{"compound": "diamond cubic Si", "space_group": "Fd-3m", "system": "Sn on Si's site next to interstitial Si, charge +1, spin 1/2, about Cs symmetry, nucleus: Si with 5 Si at 2.34 to 2.45 Å, 2.44 Å from the atom with the most spin", "method": "hybrid DFT (HSE06)", "remark": "this charge is never the stable one", "net spin on the atom (in its Voronoi cell) [electrons]": 0.050, "net s spin on the atom (in its PAW sphere) [electrons]": 0.005, "net p spin on the atom (in its PAW sphere) [electrons]": 0.009, "net d spin on the atom (in its PAW sphere) [electrons]": 0.004}
{"compound": "4H-SiC", "space_group": "P63mc", "system": "B on C's site next to F on C's site, 4H polytype, charge +1, spin 1/2, on the quasi-cubic site of C and the quasi-cubic site of C, about C1 symmetry, nucleus: F with 2 Si at 1.84 to 1.86 Å, part of the defect, 2.54 Å from the atom with the most spin", "method": "PBEsol on HSE06 geometries", "remark": "this charge is never the stable one", "net spin on the atom (in its Voronoi cell) [electrons]": 0.106}
{"compound": "low quartz (silica)", "system": "N_O–P_Si complex, charge -1, spin 1/2, about C1 symmetry, nucleus: P with 1 N at 1.56 Å and 3 O at 1.65 to 1.79 Å, part of the defect and with the most spin", "method": "r2SCAN on HSE06 geometries", "remark": "this charge is never the stable one", "net spin on the atom (in its Voronoi cell) [electrons]": 0.486}
{"compound": "monoclinic hafnium oxide", "space_group": "P2₁/c", "system": "Tiᵢ, charge +1, spin 1/2, about Ci symmetry, nucleus: Hf with 7 O at 2.05 to 2.24 Å, 2.96 Å from the atom with the most spin, mean of 2 alike", "method": "r2SCAN on HSE06 geometries", "net spin on the atom (in its Voronoi cell) [electrons]": 0.048}